Calculated properties

Task: estimate the r²SCAN+rVV10 result for orthorhombic TaIr (Pmma, #51).
Answer: net magnetic moment 0.00 μB per atom

Q: What does r²SCAN+rVV10 give for Ru2O5 (C2/m)?
A: The net magnetic moment is 0.28 μB per atom.

Task: estimate the r²SCAN+rVV10 result for monoclinic Rb2(NH2)Cl (P21/m, #11).
Answer: net magnetic moment 0.00 μB per atom

Q: What does DFT-PBEsol give for monoclinic Zr4CrCo3As4 (Pm, #6)?
A: The net magnetic moment is 0.00 μB per atom.

Task: estimate the r²SCAN+rVV10 result for monoclinic SnMoN2 (P2/m, #10).
Answer: net magnetic moment 0.00 μB per atom

Q: What does DFT-r2SCAN give for orthorhombic Cs4CI3 (Cmmm, #65)?
A: The net magnetic moment is 0.00 μB per atom.

Task: estimate the DFT-r2SCAN result for tetragonal Th4Mn2Ni8Be3Si3As4N4 (I4/mmm, #139) (remark: the magnetic order is undecided).
Answer: net magnetic moment 0.27 μB per atom

Task: estimate the r²SCAN+U result for VO2·H2O (C2/c).
Answer: net magnetic moment 0.00 μB per atom

Task: estimate the r²SCAN+U result for monoclinic Fe4Ru2O11 (Cc, #9).
Answer: net magnetic moment 0.00 μB per atom

Task: estimate the r²SCAN+U result for monoclinic Fe5Ga2O10 (C2, #5).
Answer: net magnetic moment 0.82 μB per atom

Q: What does r²SCAN+U give for monoclinic ZnCo4Fe6GeO16 (Cm, #8)?
A: The net magnetic moment is 1.07 μB per atom.

Task: estimate the DFT-r2SCAN result for monoclinic Ca2TaTe4 (P2/m, #10).
Answer: net magnetic moment 0.00 μB per atom

Q: What does DFT-r2SCAN give for hexagonal PaOs3B (P-6m2, #187)?
A: The net magnetic moment is 0.00 μB per atom.

Q: What does r²SCAN+rVV10 give for rhombohedral V3AlBi (R3m, #160) (remark: the magnetic order is undecided)?
A: The net magnetic moment is 0.13 μB per atom.

Q: What does DFT-r2SCAN give for orthorhombic ScBO3 (scandium borate) (Cmcm, #63)?
A: The net magnetic moment is 0.00 μB per atom.

Q: What does DFT-r2SCAN give for monoclinic CaCuMgVSe4 (P21/m, #11) (remark: the magnetic order is undecided)?
A: The net magnetic moment is 0.25 μB per atom.

Q: What does r²SCAN+rVV10 give for monoclinic LiMo2AsS3 (Pm, #6)?
A: The net magnetic moment is 0.00 μB per atom.

Q: What does DFT-r2SCAN give for CoSnGe (P21)?
A: The net magnetic moment is 0.03 μB per atom.

Task: estimate the r²SCAN+rVV10 result for Cu5InSe4 (P3m1).
Answer: net magnetic moment 0.00 μB per atom

Q: What does DFT-r2SCAN give for rhombohedral KMnF6 (R-3, #148) (remark: the magnetic order is undecided)?
A: The net magnetic moment is 0.25 μB per atom.

Q: What does DFT-r2SCAN give for monoclinic AuAlWO6 (C2/m, #12)?
A: The net magnetic moment is 0.00 μB per atom.

Task: estimate the r²SCAN+rVV10 result for hexagonal Ba5Pa3Te12 (P-62m, #189) (remark: the magnetic order is undecided).
Answer: net magnetic moment 0.05 μB per atom

Task: estimate the r²SCAN+rVV10 result for tetragonal CdSn2As2 (I41/amd, #141).
Answer: net magnetic moment 0.00 μB per atom

Task: estimate the r²SCAN+rVV10 result for tetragonal La2MgPtSe5 (I4/mcm, #140).
Answer: net magnetic moment 0.00 μB per atom